Q: What does r2SCAN give for vanadium on the Cd site in stannite-type copper cadmium tin sulfide (1/4 substitution)?
A: The lattice parameter a is 5.606 Å, the unit-cell edge length c is 10.69 Å, the average bond length at the dopant site (4 nearest neighbors) is 2.204 Å and the atomic volume change ΔΩ/Ω0 is -0.953 %.

Q: What does HSE12s give for a freestanding sheet of ZrSnTeS3 (remark: doubtful: this k-mesh is coarse for a metal)?
A: The E_vac − EF is 5.78 eV.

Q: What does HSE06 give for P_O (site 2 of 2) in six-layer hexagonal barium ruthenate (1/18 substitution) (remark: doubtful: it includes the strain energy of another functional's geometry)?
A: The substitution energy is 4.08 eV.

Q: What does PET-OMat-S (machine-learned potential) give for neutral Va_Se (site 1 of 4) in monoclinic MoVS2Se2 in Pm (24-atom host supercell, chemical potentials taken from the elemental phases) (remark: doubtful: it includes the strain energy of another functional's geometry)?
A: The formation enthalpy is 1.73 eV.

Q: What does PET-OMat-S (machine-learned potential) give for tetragonal MnRh5Cu2 in I4/mmm?
A: The V/N is 13.4 Å³/atom.

Q: What does PBEsol give for a (110)-oriented film of Pt8Pd (~12 Å thick ({100} of the parent cubic lattice), outermost Pt replaced by Ni)?
A: The D(E) averaged from about 0.2 eV below to about 0.2 eV above EF is 1.625 states/eV per atom, the spin polarization ratio near the Fermi energy is -38.45 % and the largest single-site spin moment (m_max) is 0.934 Bohr magnetons.

Task: estimate the HSE06 result for Sn_In in hexagonal Hf6PdIn2 in P-62m (1/6 substitution).
Answer: D(E) averaged from about 0.4 eV below to about 0.4 eV above EF 0.619 states/eV per atom

Task: estimate the r2SCAN+D3(BJ) result for a sheet of TeAsCl in P63mc (2 layers) (remark: doubtful).
Answer: EA 6.82 eV

Q: What does TM give for hexagonal SrPdP in P63/mmc (remark: doubtful: it includes the strain energy of another functional's geometry)?
A: The heat of formation is -0.95 eV atom⁻¹.

Q: What does DD-r2SCANH give for neutral Al_As (next to 4 Al) in tetragonal InAl4P2As3 in I-4m2 (cell size N_atoms = 30)?
A: The calculated energy of the lowest unoccupied state relative to the highest occupied state is 0.601 eV, the cell spin magnetic moment is 2 Bohr magnetons and the largest single-site spin moment (m_max) is 0.378 Bohr magnetons.

Q: What does PBEsol0 give for neutral Vac_Te (next to 3 Cd and 1 Hg) in monoclinic Cd3HgSe2Te2 in Pm (cell size N_atoms = 32)?
A: The calculated widest band gap in the vicinity of the Fermi level is 1.969 eV and the calculated energy of the lowest unoccupied state relative to the highest occupied state is 1.969 eV.

Task: estimate the HSE06 result for monoclinic CsLi2H3O3 in P21/m.
Answer: calculated widest band gap in the vicinity of the Fermi level 5.922 eV and calculated energy of the lowest unoccupied state relative to the highest occupied state 5.922 eV

Q: What does rev-vdW-DF2 give for monoclinic InGaS2 in Cm (remark: doubtful: it relaxed to a cell whose proportions differ from the given one's by over 8%)?
A: The calculated Eg is 1.34 eV.

Task: estimate the r2SCAN result for BaGeP2 in I-42d.
Answer: V/N 25.9 Å³/atom

Q: What does r2SCAN give for the (100) surface of tetragonal GdFe2B2 in I4/mmm (film 3.6 angstroms in thickness)?
A: The net magnetization is 2.53 μB/atom.

Task: estimate the r2SCAN result for Mg2In7 in P-31m.
Answer: V/N 25.0 Å³/atom